First-principles data

formula  system  method  remark  kinetic isotope effect on the forward rate, hydrogen over deuterium (at 125 °C)  kinetic isotope effect on the forward rate, hydrogen over deuterium (at 400 °C)  kinetic isotope effect on the reverse rate, hydrogen over deuterium (at 125 °C)  kinetic isotope effect on the reverse rate, hydrogen over deuterium (at 400 °C)
a regular Zn-O bond near the interface of amorphous HfO2 on amorphous InGa3Zn2O8  0.3 Å into the amorphous HfO2 from interface 1, total charge 0, reaction: Zn-O + H2O → Zn-OH + H-O  r²SCAN + harmonic transition-state theory  one path at one site in one model; only H's modes are counted, with one too many at the saddle; no tunnelling; not checked against measurements  1.1  1.1  1.1  1.2